{"formula": "stannous oxide", "case": "2D sheet, -2% biaxial strain in its plane", "xc": "DFT-PBEsol", "remark": "without LO-TO splitting", "highest-frequency Γ mode without LO–TO splitting [cm^-1]": 545}
{"formula": "Ba2Mn2Sb3Bi", "sg": "Immm", "case": "+3% biaxial strain in the (001) plane", "xc": "DFT-PBE", "largest local magnetic moment (spin contribution) [μB]": 3.834, "E_strain [meV atom⁻¹]": 12.09, "average in-plane stress (tensile positive) [GPa]": 2.008}
{"formula": "boron nitride", "case": "2D sheet", "xc": "Tersoff (force field)", "frequency of the lowest Γ-point optical mode (negative values denote imaginary frequencies) [cm^-1]": 882.6}
{"formula": "monoclinic ordered Ga0.25Al0.75N", "sg": "#6", "case": "+1% biaxial strain in the (010) plane", "xc": "DFT-r2SCAN", "frequency of the lowest Γ-point optical mode (negative values denote imaginary frequencies) [cm^-1]": 179.5, "average ε∞": 4.505, "direction-averaged n(0)": 2.123}
{"formula": "tetragonal Ag6AuPd", "sg": "#123", "case": "-2.4% biaxial strain in the (001) plane", "xc": "DFT-r2SCAN", "electronic density of states near the Fermi level (within about 0.2 eV) [states/eV per atom]": 0.202, "E_strain [meV atom⁻¹]": 6.812, "average in-plane stress (tensile positive) [GPa]": -2.961}
{"formula": "TiSSe", "case": "2D sheet, on the lattice of SnSSe", "xc": "DFT-PBE", "mean nearest-neighbour distance [Å]": 2.542, "thickness excluding van der Waals radii [Å]": 2.918, "mean Ti-site bond distance (CN = 6) [Å]": 2.569}
{"formula": "FePtPdNi", "sg": "Pmmm", "case": "-3.6% biaxial strain in the (010) plane", "xc": "DFT-PBE", "magnetization M [μB per atom]": 1.16}
{"formula": "monoclinic ordered Sn0.5Si0.5O2", "sg": "#14", "xc": "PBE0@PBE", "computed minimum vertical band gap [eV]": 4.381}
{"formula": "monoclinic Ta2LuYO8", "sg": "#5", "case": "+1.2% biaxial strain in the (001) plane", "xc": "HSE06@PBE", "computed E_gap [eV]": 6.07}
{"formula": "orthorhombic NaIO2H2", "sg": "#63", "xc": "vdW-DF2", "remark": "doubtful", "direction-averaged hole mass mh (harmonic mean) [m0]": 1.068}
{"formula": "orthorhombic SnMnO4", "sg": "#65", "xc": "DFT (LDA)", "magnetization M [μB per atom]": 0.50}
{"formula": "tetragonal TiZrSr2O6", "sg": "#123", "xc": "DFT-PBEsol", "E_f [eV per atom]": -3.30}
{"formula": "NbHfS4", "case": "2D sheet, +2.4% uniaxial strain along a shortest lattice vector", "xc": "DFT-PBEsol", "lattice constant a [Å]": 3.518, "b-axis lattice constant [Å]": 5.960, "mean nearest-neighbour distance [Å]": 2.481, "thickness excluding van der Waals radii [Å]": 2.987, "minimum distance from S to its nearest neighbors [Å]": 2.465, "longest S bond length in the first coordination shell [Å]": 2.522}
{"formula": "Co4NiSi10", "sg": "R-3m", "case": "-4.5% biaxial strain in the (10-10) plane", "xc": "PET-OMat-S (machine-learned potential)", "volume per atom [Å^3/atom]": 12.4}
{"formula": "trigonal PdNa2C2", "sg": "#164", "case": "at 5 GPa", "xc": "SevenNet-0 (machine-learned potential)", "volume per atom [Å^3/atom]": 16.3}
{"formula": "Al3As2Sb", "sg": "P3m1", "case": "-1.5% biaxial strain in the (11-20) plane", "xc": "PBE0@PBE", "computed E_gap [eV]": 1.91}
{"formula": "NbAs", "sg": "I41md", "case": "-1.5% uniaxial strain along [100]", "xc": "DFT-PBE", "E_strain [meV atom⁻¹]": 2.018, "σ_uniaxial (tensile > 0) [GPa]": -2.618}
{"formula": "Al2SeS", "sg": "P-6m2", "xc": "DFT (LDA)", "average electron effective mass [m0]": 0.48}
{"formula": "Ge3Si", "sg": "P63mc", "case": "+3% shear strain between [0001] and [1-100]", "xc": "DFT-PBEsol", "mean nearest-neighbour distance [Å]": 2.421, "minimum distance from Si to its nearest neighbors [Å]": 2.411, "longest Si bond length in the first coordination shell [Å]": 2.430}
{"formula": "RuFe5Pt2", "sg": "Cmmm", "xc": "MACE-MPA-0 (machine-learned potential)", "volume per atom [Å^3/atom]": 13.3}
{"formula": "trigonal AlIn2As3", "sg": "#156", "case": "on the lattice of In2AlSb3", "xc": "DFT-PBE", "remark": "without LO-TO splitting", "highest-frequency Γ mode without LO–TO splitting [cm^-1]": 277}
{"formula": "orthorhombic Sc2PBr2Cl", "sg": "#47", "case": "-2% biaxial strain in the (010) plane", "xc": "DFT-PBE", "electronic density of states near the Fermi level (within about 0.2 eV) [states/eV per atom]": 0.329, "E_strain [meV atom⁻¹]": 10.37, "average in-plane stress (tensile positive) [GPa]": -3.421}
{"formula": "SnSiS4", "sg": "C2", "xc": "DFT-PBEsol", "E_f [eV per atom]": -0.41}
{"formula": "orthorhombic ordered Zr0.25Ti0.75O2", "sg": "#21", "xc": "DFT-PBE", "volume per atom [Å^3/atom]": 12.4}